Calculated properties

* cubic Sc2O3, Mn on the Sc site (MnSc), substitutional site 8a, coordination number 6 with O ligands, mean bond length at the site 2.12 Å: r2SCAN dNN(Mn–O) at q = 0 1.98 Å, off-center distance of the Mn dopant, charge state 0 0.00 Å
* Al(N(CH3)2)2(CH3O) adsorbed on Al-terminated D023-ZrAl3(110): RPBE//rev-vdW-DF2 (remark: the same calculation in rev-vdW-DF2 missed its lab check) chemisorption or physisorption energy (negative if bound) -1.77 eV, ΔEf (vs. Al(s), CH4(g), NH3(g), H2O(g), H2(g)) 3.20 eV
* interstitial O near the Si4O5N2/Si(001) interface, 1.4 Å into the Si from interface 1, bonded to 2 Si at charge 0: r2SCAN (remark: one site in one model; shallow levels aren't counted; the defect moves or rebonds away from this site) most stable charge state over the full Si bandgap 0.00 e
* cubic Y2O3, Ti on the Y site (TiY), charge +2, spin 1/2, on the Y site with 6 O at a mean 2.28 Å, about C1 symmetry, nucleus: O with 1 Ti at 1.90 Å and 3 Y at 2.40 to 2.54 Å, 2.83 Å from the atom with the most spin: HSE06 ¹⁷O principal hyperfine coupling constant (smallest in magnitude) 0.79 MHz, ¹⁷O HFC principal value Aii (second largest in magnitude) 0.85 MHz, ¹⁷O HFC principal value Aii (greatest in magnitude) -24.9 MHz, core-polarisation term of the isotropic ¹⁷O HFCC 7.36 MHz
* 3C-SiC [F-43m], Cu on Si's site, 3C polytype, charge -1, spin 1, about C3v symmetry, nucleus: Si with 4 C at 1.86 to 1.90 Å, 3.06 Å from the atom with the most spin, mean of 6 alike: HSE06 (remark: the isotropic part lacks core polarization) smallest-magnitude principal value of the ²⁹Si hyperfine tensor 3.86 MHz, intermediate-magnitude principal value of the ²⁹Si hyperfine tensor 5.46 MHz, largest-magnitude principal component of A(²⁹Si) 5.72 MHz
* gas-phase abstraction reaction of HfF4 with SiCl3 to give HfF3 and SiCl3F: transition-state theory with Eckart tunneling on ωB97M-V//ωB97X-D3(BJ) (remark: not checked against measurements; part of the path wasn't followed, so the barrier may be higher; strong spin-orbit coupling is left out) log10(k∞/cm³ molecule⁻¹ s⁻¹) at 100 °C -16.5, log10(k∞/cm³ molecule⁻¹ s⁻¹) at 200 °C -16.1, log10(k∞/cm³ molecule⁻¹ s⁻¹) at 300 °C -15.9, log10(k∞/cm³ molecule⁻¹ s⁻¹) at 400 °C -15.6
* initially bare Cu(100), after adsorbing 7.9 S per nm², removal of one surface atom as Cu(g), 1.01 nm² cell: RPBE//r²SCAN+rVV10 (remark: not checked against measurements; an upper bound) removal energy at the easiest site found, with any ligands taken from the surface 3.54 eV
* polar orthorhombic (Pca21) HfO2 with Er on 6.25% of the cation sites and compensating vacancies on 1.56% of the O sites, uniform switching through the tetragonal structure, (001) film, ε_biax = +2%, one quasirandom Hf30Er2O63 cell: r²SCAN+rVV10 (remark: the tetragonal structure is no minimum here, so the path may pass by others) mean anion displacement relative to the cations 0.499 Å, path-averaged Z* per anion -1.86 e
* amorphous In-Ga-Zn oxide (In:Ga:Zn = 1:4:1), Ga atom (neighbours O at 1.80, 1.83, 1.89 and 1.91 Å; nearest metal Ga at 3.01 Å), defect-free, quenched sample 6: r2SCAN (remark: not checked against measurements; a learned potential made the glass) ΔEB(Ga 1s, initial state) with respect to the pristine-film Ga average 0.18 eV
* cubic diamond (C), defect pair of an As substitutional and a native C interstitial (As_C–C_i), charge +2, spin 1/2, about Cs symmetry, nucleus: As with 4 C at 1.78 to 1.82 Å, part of the defect, 2.35 Å from the atom with the most spin: r²SCAN on HSE06 geometries (remark: the isotropic part lacks core polarization; in a test radical the isotropic part was over 25% off the all-electron value) ⁷⁵As isotropic hfcc -40.7 MHz, ⁷⁵As anisotropic hyperfine constant b (A∥ = a + 2b) -5.43 MHz
* GaSb [F-43m], P_Sb substitutional defect at a 90° Shockley partial with Ga core, Burgers vector 1/6⟨112⟩, line along ⟨110⟩, glide plane (111), core structure: glide set, with the double-period reconstruction, one defect per 17.3 Å of line: r2SCAN (remark: this method missed its lab check in Si) binding energy to the dislocation in charge state 0 (positive = attractive) 0.26 eV
* N on Si's site with added H near the interface of pseudomorphic Si0.75Ge0.25 on Si(001), at a depth of 0.3 Å in the Si0.75Ge0.25 from interface 1: HSE06 (remark: one site in one model; the passivant doesn't stay bonded at the defect; not checked against measurements) passivation energy ΔE_pass w.r.t. molecular H2 at EF − E_VBM = Eg/2 in Si0.75Ge0.25 (< 0 if exothermic) -0.34 eV
* gaseous BMe2(CH2SiMe3), name: dimethyl(trimethylsilylmethyl)borane: ωB97M-V without VV10//ωB97X-D3(BJ) permanent dipole moment (PDM) 0.37 D
* Ru substituting for Sc at the coincidence interface of Al3Sc(111) with Ru(0001), one solute atom per 0.87 nm², matched at 3:13 surface cells, rotated by 16.1°, Ru strained by 2.7% and 2.7%: r2SCAN (remark: not checked against measurements; an idealized interface, with no sites tried inside the Ru; the conductor would break within itself first) surface segregation energy of the solute from a substitutional site in bulk Al3Sc to the Ru fracture surface, negative when segregation is favorable 2.25 eV
* Mo [Im-3m], solute Bi on the (110) surface, unreconstructed, with the step along [1-11], on the vicinal (5 4 -1) surface with terraces 11.5 Å wide, one Bi per 8.1 Å of step, with Bi in place of a top-layer Mo atom in the terrace's middle: PBEsol vertical distance above the unrelaxed terrace plane 0.69 Å, shortest bismuth-molybdenum distance 2.89 Å
* NiSi2 [Fm-3m], Bi diffusing by the vacancy mechanism, Si-substitutional, in a pair with V_Si, rich limits at Δμi = 0 or zero vacancy formation energy, whichever is reached first, without other compounds: optB86b-vdW on r²SCAN geometries (remark: the same calculation in r2SCAN missed its lab check; an upper bound; diffusion in real samples may be far faster) Q with thermal equilibrium vacancies (Ni-rich limit) 0.63 eV, Q with thermal equilibrium vacancies (Si-rich limit) 1.12 eV
* gaseous ZnCl2(NCMe), name: (acetonitrile)dichlorozinc: binary-encounter-Bethe (BEB) theory on G0W0 levels//ωB97X-D3(BJ) (remark: not checked against measurements) σ_ion (total, electron impact, 100 eV) 15.2 Å², σ_ion (total, electron impact, 200 eV) 12.6 Å², σ_ion (total, electron impact, 500 eV) 7.87 Å², σ_ion (total, electron impact, 1000 eV) 4.93 Å²
* surface Co(CO)4 splitting into Co(CO)3 and CO, all adsorbed, on Al/Co-terminated CoAl(110) precovered with 4.4 CO per nm², simulation cell of 0.91 nm² in the surface plane: r²SCAN+rVV10//rev-vdW-DF2 (remark: the same calculation in rev-vdW-DF2 missed its lab check on clean surfaces' barriers; an adsorbed state may be short-lived; it may split as it lands; no saddle, as the path falls straight to the products; the slab's lower magnetic state isn't used) barrier along the proposed path, relative to the adsorbed reactant 0.23 eV
* SiH3(ads) on (Co,Si)-terminated CoSi(100) with CO(ads) already present at 3.4 nm⁻², simulation cell of 1.17 nm² in the surface plane: rev-vdW-DF2 shortest Si–Co bond length between adsorbate and surface 2.29 Å, nearest-neighbor distance from adsorbate Si to surface Si 2.69 Å, shortest H–Co bond length between adsorbate and surface 1.58 Å, d_max(Si-H) within the adsorbate 1.73 Å
* Os [P63/mmc], Mg impurity: r2SCAN (remark: this method missed its lab check on differences between solutes) Q_vac (equilibrium, from the most stable site) 6.10 eV
* hexagonal GaN, Ta at an interstitial site (Ta_i), μ_tot(q = +4) = 1 μB, μ_tot(q = +3) = 0 μB, q = +3 in a metastable atomic configuration: HISS (remark: the same atoms are lower as another defect; an unsure charge correction; this method missed its lab check) (4+/3+) thermodynamic transition level above the valence band edge 1.78 eV, (4+/3+) thermodynamic transition level below the conduction band edge 2.27 eV
* H-transfer step from adsorbed Pt(CH2CHCH2)2 to the Pt(111) surface, Pt(CH2CHCH2)2* → Pt(CH2CHCH2)(CH2CCH2)* + H*: r²SCAN+rVV10//rev-vdW-DF2 (remark: this method puts whole depositions too far uphill) ΔrE for separately adsorbed species -0.10 eV
* Ni2Al3 [P-3m1], free-standing 1.4 nm thick (11-20) film, 7 atomic layers, 300 K, current along [0001]: RPBE on rescaled r²SCAN geometries (remark: not checked against measurements) width-normalised ballistic conductance for a chemical potential shift of -0.2 eV 10.6 G₀/nm, width-normalised ballistic conductance for a chemical potential shift of -0.1 eV 10.2 G₀/nm, width-normalised ballistic conductance for a chemical potential shift of +0.1 eV 9.65 G₀/nm, width-normalised ballistic conductance for a chemical potential shift of +0.2 eV 9.59 G₀/nm
* Al [Fm-3m], rhenium atoms randomly occupying aluminum lattice sites, 2.9 for every 100 atomic sites of the perfect crystal: PBEsol typical spacing from one rhenium atom to the closest other rhenium atom 4.40 Å, typical distance d(Re–Al) to the closest Al atom 2.71 Å, typical spacing from one aluminum atom to the closest other aluminum atom 2.79 Å